{"compound": "Mo16Ni31Ru", "space_group": "Fmm2", "method": "r2SCAN", "volumetric mass density [g/cc]": 9.88, "E_compound − E_competing phases [meV/atom]": 12, "cohesive energy [eV atom⁻¹]": 5.05, "D(E_F) [per eV per atom]": 0.69}
{"compound": "Y2CoNi5", "space_group": "R3m", "method": "r2SCAN", "volumetric mass density [g/cc]": 7.75, "E_compound − E_competing phases [meV/atom]": 37, "cohesive energy [eV atom⁻¹]": 4.79, "D(E_F) [per eV per atom]": 0.82}
{"compound": "SiAs", "space_group": "P63/mmc", "expt.": "SiAs (C2/m): density = 3.76 g/cm³", "method": "r²SCAN+rVV10", "volumetric mass density [g/cc]": 3.73, "E_compound − E_competing phases [meV/atom]": 15, "cohesive energy [eV atom⁻¹]": 4.04}
{"compound": "TiAs2", "space_group": "Pnnm", "method": "r2SCAN", "volumetric mass density [g/cc]": 6.36, "E_compound − E_competing phases [meV/atom]": 11, "cohesive energy [eV atom⁻¹]": 4.17, "D(E_F) [per eV per atom]": 0.18}
{"compound": "Ti2AuBe2", "space_group": "P4/mbm", "method": "r2SCAN", "volumetric mass density [g/cc]": 7.83, "E_compound − E_competing phases [meV/atom]": -45, "cohesive energy [eV atom⁻¹]": 4.46, "D(E_F) [per eV per atom]": 0.45}
{"compound": "TaAu5", "space_group": "C2/m", "method": "r2SCAN", "volumetric mass density [g/cc]": 18.29, "E_compound − E_competing phases [meV/atom]": 72, "cohesive energy [eV atom⁻¹]": 4.16, "D(E_F) [per eV per atom]": 0.37}
{"compound": "LaGaSe2", "space_group": "Cmcm", "method": "r2SCAN", "volumetric mass density [g/cc]": 5.51, "E_compound − E_competing phases [meV/atom]": 65, "cohesive energy [eV atom⁻¹]": 4.53, "D(E_F) [per eV per atom]": 0.14}
{"compound": "Tl3GeF7", "space_group": "P4/mbm", "method": "r2SCAN", "volumetric mass density [g/cc]": 7.21, "E_compound − E_competing phases [meV/atom]": 17, "cohesive energy [eV atom⁻¹]": 3.82}
{"compound": "Ta4CoC2", "space_group": "Cmcm", "method": "r2SCAN", "volumetric mass density [g/cc]": 14.49, "E_compound − E_competing phases [meV/atom]": 45, "cohesive energy [eV atom⁻¹]": 7.95, "D(E_F) [per eV per atom]": 0.52}
{"compound": "VNi8", "space_group": "I4/mmm", "method": "r2SCAN", "volumetric mass density [g/cc]": 9.03, "E_compound − E_competing phases [meV/atom]": 8, "cohesive energy [eV atom⁻¹]": 4.75, "D(E_F) [per eV per atom]": 0.99}
{"compound": "RbCeTe2", "space_group": "R-3m", "method": "r2SCAN", "volumetric mass density [g/cc]": 4.90, "E_compound − E_competing phases [meV/atom]": -144, "cohesive energy [eV atom⁻¹]": 4.02}
{"compound": "MgGa3As3Te", "space_group": "R3m", "method": "r²SCAN+rVV10", "volumetric mass density [g/cc]": 4.87, "E_compound − E_competing phases [meV/atom]": 128, "cohesive energy [eV atom⁻¹]": 3.28}